First-principles data

Calculations on I-42d ZnSiAs2(110) on Fd-3m Ge(110) with r2SCAN+rVV10 with HSE06 band edges (remark: not checked against measurements) yield a valence offset (film less substrate) of -0.79 eV and a conduction offset (film less substrate) of 0.23 eV.

With r2SCAN+rVV10 with HSE06 band edges, we obtain for the CaCN2 (11-20) [R-3m]/WS2 (0001) [P6_3/mmc] interface a valence offset (film less substrate) of 0.16 eV and a conduction offset (film less substrate) of 3.51 eV.

Calculations on the GaP (100) [F-43m]/SrTe (100) [Fm-3m] interface with r2SCAN+rVV10 with HSE06 band edges yield a valence offset (film less substrate) of 0.45 eV and a conduction offset (film less substrate) of 0.47 eV.

With r2SCAN+rVV10 with HSE06 band edges, we obtain for the Bi2Se3O10 (11-1) [C2/c]/AgAlTe2 (110) [I-42d] interface a valence offset (film less substrate) of -3.51 eV.

With r2SCAN+rVV10 with HSE06 band edges, we obtain for the RbAu (110) [Pm-3m]/BeF2 (10-11) [P3_121] interface a valence offset (film less substrate) of 8.23 eV and a conduction offset (film less substrate) of -2.66 eV.

Calculations on the InF3 (10-14) [R-3c]/HfSe3 (10-1) [P2_1/m] interface with r2SCAN+rVV10 with HSE06 band edges yield a valence offset (film less substrate) of -5.49 eV and a conduction offset (film less substrate) of 0.12 eV.

Calculations on the PbBr2 (001) [Pnma]/Bi2O2S (021) [Pnnm] interface with r2SCAN+rVV10 with HSE06 band edges yield a valence offset (film less substrate) of -0.78 eV.

With r2SCAN+rVV10 with HSE06 band edges, we obtain for the GeO2 (100) [P4_2/mnm]/MgPdF6 (11-20) [R-3] interface a valence offset (film less substrate) of 1.42 eV and a conduction offset (film less substrate) of 0.93 eV.

With r2SCAN+rVV10 with HSE06 band edges, we obtain for the RbLuO2 (10-14) [R-3m]/BaTiO3 (210) [P4mm] interface a valence offset (film less substrate) of 0.67 eV and a conduction offset (film less substrate) of 2.55 eV.

With r2SCAN+rVV10 with HSE06 band edges, we obtain for the Pb3O4 (100) [Pbam]/AlAs (110) [F-43m] interface a valence offset (film less substrate) of -0.77 eV and a conduction offset (film less substrate) of -1.01 eV.

With r2SCAN+rVV10 with HSE06 band edges, we obtain for I41/amd LuVO4(100) on P63/mmc MoTe2(0001) a valence offset (film less substrate) of -3.36 eV and a conduction offset (film less substrate) of -0.14 eV.

With r2SCAN+rVV10 with HSE06 band edges, we obtain for the As2Te3 (001) [C2/m]/MoTe2 (0001) [P6_3/mmc] interface a valence offset (film less substrate) of 0.34 eV and a conduction offset (film less substrate) of -0.20 eV.